First-principles data

With PBEsol ΔSCF on r²SCAN+rVV10 geometries, we obtain for a C atom (bonded to 2 H and 2 C; one of 2 alike) of intact adsorbed butanal on amorphous SiO2 after drying, with 1.4 free OH/nm² and exposed, strained Si centers (coverage 0.69 per nm²) (remark: not checked against measurements; one small patch, and a learned potential made the glass; the surface is metastable, as it has a lower form; at best metastable, as a reacted form is lower) a core-level C 1s binding-energy shift (relative to C bonded to 2 H and 2 C in gaseous butanal, 1.50 and 1.52 Å from its heavy neighbours) of 0.68 eV. With PBEsol, we obtain for antipolar Pbca-ZrO2 with 6.25% of the host cations replaced by yttrium and 6.25% by tantalum (clamped to the polar phase's (001) plane at +2% biaxial strain, in its own lowest orientation, one quasi-random Zr28Y2Ta2O64 cell) (remark: not checked against measurements) a shortest lattice parameter of the pseudocubic cell of 4.948 Å, a second-longest pseudocubic lattice parameter of 5.160 Å and a max(a_pc, b_pc, c_pc) of 5.366 Å. With PBEsol on r²SCAN geometries, we obtain for an excess Cu atom in non-crystalline ZnSnO3 (Fermi level at mid-gap) (remark: not checked against measurements; a learned potential made the glass) an energetically favoured charge state of 2 e. Calculations on gaseous Sn(NMe2)⁺ (singlet, cation of: (dimethylamido)tin) with ωB97X-D3(BJ) yield a net Hirshfeld charge on the Sn atom of 0.88 e and a Hirshfeld (stockholder) charge on the dimethylamido moiety of 0.11 e. With ωB97M-V//ωB97X-D3(BJ), we obtain for the gas-phase dissociation MgCl(OiPr)⁺ → Mg(OiPr) + Cl⁺ (remark: not checked against measurements) a dissociation energy D_0 of 8.74 eV. With DD-RSH-CAM, we obtain for H_O in polar orthorhombic ZrO2 (on the 4a site with 3 Zr + 1 O neighbours at a mean 2.23 Å) (remark: the carriers may be the host's own; this method missed its lab check) a (1+/1-) thermodynamic transition level above the valence band edge of 5.57 eV and a (1+/1-) thermodynamic transition level below the conduction band edge of 0.89 eV. Calculations on the reaction Rh(acac)(cod)* → Rh(cyclo[CH2CH2CHCHCH2CHCHCH])(acac)* + H* on Rh(111) precovered with 5.1 H per nm² (1.57 nm² cell, acac: acetylacetonate, cod: 1,5-cyclooctadiene) with harmonic transition-state theory on RPBE//rev-vdW-DF2 (remark: may be too fast, as any rise to the separated fragments isn't counted; the reactant is unbound in this method, so this means little) yield a log10(k_f/s⁻¹) at 200 °C of 1.8, a log10(k_f/s⁻¹) at 300 °C of 3.7 and a log10(k_f/s⁻¹) at 400 °C of 5.1. With r²SCAN+rVV10, we obtain for a single Ar atom on freestanding pristine hexagonal 2L-SiO2 (at the transition state for passing through) a theoretical band gap at Γ for a periodic sheet of 84 atoms of 6.14 eV. Calculations on AlN (wurtzite), Lu content 50% of cation sites (stress-free, one quasi-random Al24Lu24N48 cell) with r²SCAN+rVV10 (remark: this method missed its lab check) yield a kt² of 26.1 %. With transition-state theory on rev-vdW-DF2//r²SCAN+rVV10 (no better than guessing on published processes), we obtain for the initial uptake of MoOCl4 with no inhibitor on bare Mo(110) versus chlorinated monoclinic HfO2(-111), with 2.3 terminal Cl and 6.9 bridging Cl per nm² (precursor at 10 Pa) (remark: this method missed its lab check on sticking probabilities; first steps on ideal surfaces, not a film's selectivity; the limits are for a further step that takes 1 s or no time; this approach missed its lab check on selectivity; uptake on Mo(110) may be too high) a lower limit of log10 of the uptake rate on Mo(110) over that on chlorinated HfO2 (250 °C) of 10.0, a lower limit of log10 of the uptake rate on Mo(110) over that on chlorinated HfO2 (400 °C) of 8.9, a lower limit of log10 of the uptake rate on Mo(110) over that on chlorinated HfO2 (550 °C) of 8.2, a upper limit of log10 of the uptake rate on Mo(110) over that on chlorinated HfO2 (250 °C) of 18.5, a upper limit of log10 of the uptake rate on Mo(110) over that on chlorinated HfO2 (400 °C) of 18.2 and a upper limit of log10 of the uptake rate on Mo(110) over that on chlorinated HfO2 (550 °C) of 18.0. Calculations on one H2O molecule in amorphous SiO2 with one OH group to six Si (modelled as Si36O75H6) (at one cell's bottleneck, in a ring of 12 Si and 12 O atoms, centred 2.13 Å from the nearest atom of the undisturbed glass, closest contact H to O 1.93 Å, at the transition state) with r²SCAN+rVV10 (remark: the glass is a bond-switching model; a lower path may be missing) yield a Bader charge q_mol of the molecule of 0.01 e, a maximum intramolecular bond distance of 0.970 Å, a maximum atomic displacement of the glass of 1.62 Å and a deformation energy of the glass of 0.56 eV. With B2GP-PLYP-D3(BJ)//ωB97X-D3(BJ), we obtain for the gas-phase dissociative ionization e⁻ + RuF2(OH) → RuF(OH) + F⁺ + 2 e⁻ (remark: not checked against measurements) a thermodynamic threshold (T = 0 K) of 20.84 eV. Calculations on interstitial He at the coherent twin boundary on (112) in W (space group Im-3m) with r2SCAN yield a QTAIM charge of He at the energetically most favorable site in the fault of -0.18 e, a nearest-neighbour distance of He at the lowest-energy site in the fault of 1.777 Å, a Q_Bader(He), far from the fault of -0.22 e, a shortest bond length of He in the bulk-like region away from the fault of 1.914 Å and a defect relaxation volume away from the fault, in the bulk-like region of 5.4 Å³. Calculations on the reaction Ru(Me-amd)2(CO)2(g) + 2 SiH3Cl(g) → RuSi(s) + 2 CH3NCCH2(g) + SiCl2(g) + 2 HCN(g) + 2 CO(g) + 6 H2(g) (Me-amd: N,N'-dimethylacetamidinate) with r²SCAN+rVV10//rev-vdW-DF2 (remark: this method missed its lab check, putting depositions too far uphill) yield an electronic contribution to the reaction energy of 9.94 eV, a Gibbs reaction energy at 200 °C, all gases at 1 bar each of 2.07 eV, a Gibbs reaction energy at 300 °C, all gases at 1 bar each of 0.69 eV and a Gibbs reaction energy at 400 °C, all gases at 1 bar each of -0.69 eV. Calculations on the surface formed by adsorbing HCl on bare GaN(10-10) at an areal density of 9.1 nm⁻² (0.99 nm² cell) with rev-vdW-DF2//r²SCAN+rVV10 (remark: a rebuilt layer, which a real surface needn't reach) yield a vacuum-level shift ΔE_vac from the unmodified surface, with the slab-interior potential as reference of 2.23 eV. With r²SCAN + harmonic transition-state theory, we obtain for a regular Hf-O bond near the interface of HfO2 on Si(001) (1.7 Å into the amorphous HfO2 from interface 1, the upper (001) face of Si against HfO2, total charge 0, reaction: among the atoms of Hf-O + H2, a step that breaks Si-O and H-H and forms Si-H, O-Hf and O-H) (remark: one path at one site in one model; a more direct path may be much lower; an end point may not be fully relaxed; more than one step, with one saddle converged; only H's modes are counted, with one too many at the saddle; no tunnelling; not checked against measurements) a reverse-rate isotope ratio, H over D, at T = 125 °C of 1.2 and a reverse-rate isotope ratio, H over D, at T = 400 °C of 1.2. Calculations on Ag_i in sapphire (Al2O3) (in the lowest form on its migration path) with r2SCAN (remark: a rival form or path lies close; the supercell may bias an open shell's anisotropy; not checked against measurements) yield a minimum principal component of the elastic dipole tensor, charge state +2, Fermi level at the valence band maximum (positive for expansion) of 20.1 eV, an elastic dipole tensor, middle principal component, q = +2, E_F at VBM, positive if the defect expands the lattice of 27.9 eV and a highest principal component of the elastic dipole tensor, P_max (charge state +2, Fermi level at the valence band maximum, positive for expansion of the host) of 55.5 eV. With PBEsol ΔSCF on r²SCAN+rVV10 geometries, we obtain for a C atom (in C8H10O2Ru; bonded to 3 C and Ru; one of 2 alike) of reacted tricarbonyl(2,3-dimethylbutadiene)ruthenium (split into C8H10O2Ru (on Mo and O) and CO (on Mo)) on half-monolayer (2×1) phase of O in triply coordinated sites on Mo(110) (coverage 0.89 per nm²) (remark: not checked against measurements; other products may be lower) a core-level C 1s binding-energy shift (relative to C bonded to 3 C and Ru in gaseous Ru(dmbd)(CO)3, after adding the adsorbate-free surface's work function) of -1.01 eV. With r²SCAN+rVV10, we obtain for AlN (wurtzite), In content 16.7% of all cation sites, In in alternate (0001) layers only (stress-free, Al40In8N48 cell, uniform polarization reversal through the layered hexagonal structure) a mean displacement of the anion sublattice relative to the cation sublattice of 1.233 Å and a mean effective charge of an anion over its switching displacement of -2.97 e. Calculations on a free-standing (110) film of 4 cation layers cut from rutile (P42/mnm) GeO2 (at -2% biaxial strain, bare) with r²SCAN+rVV10 (remark: not checked against measurements) yield an interlayer separation Δz between cation planes 1 and 2 (plane 1 at the surface, two-face average) of 3.152 Å and an interlayer separation Δz between cation planes 2 and 3 (plane 1 at the surface, two-face average) of 3.172 Å. Calculations on an SnS-type monolayer of GeSe in its polar form (doped by two symmetric gates, carriers at 300 K, atoms held fixed) with PBEsol (remark: not checked against measurements; rough if the carriers fill a light pocket) yield a Fermi level relative to the valence band maximum at a hole density of 10×10¹³ cm⁻² of -461 meV, a Fermi level relative to the valence band maximum at a hole density of 3×10¹³ cm⁻² of -215 meV, a Fermi level relative to the valence band maximum at a hole density of 1×10¹³ cm⁻² of -125 meV, an E_F − E_CBM at an electron doping of 1×10¹³ cm⁻² of 33 meV and an E_F − E_CBM at an electron doping of 3×10¹³ cm⁻² of 113 meV. Calculations on CHCCHC(a) → 2 CHC(a) over Ru(10-11) with r²SCAN+rVV10//rev-vdW-DF2 (remark: not checked against measurements) yield a reaction energy E_rxn, non-interacting separate adsorbates of -0.38 eV. Calculations on the reaction PtOF2(g) → PtOF(g) + F(g) with ωB97M-V//ωB97X-D3(BJ) (remark: not checked against measurements; a ground state's spin is unsure) yield a bond dissociation energy at 0 K of 2.53 eV. With LAK on r²SCAN geometries, we obtain for an In atom (with a share of the trapped electrons; neighbours O at 2.08, 2.12, 2.31 and 2.39 Å; nearest metal In at 2.80 Å; 1.97 Å from the defect) at an O vacancy (charge 0; the missing O was bonded to 4 In; nearest metals In at 1.8 Å, In at 2.0 Å, In at 2.6 Å, In at 3.0 Å and In at 3.7 Å) in In2O3 in the amorphous phase (remark: such values missed their lab check, which had only other elements; a learned potential made the glass; it may ionize in a larger cell) a QCC C_Q for In-115 of 298 MHz and a quadrupolar asymmetry of 0.42.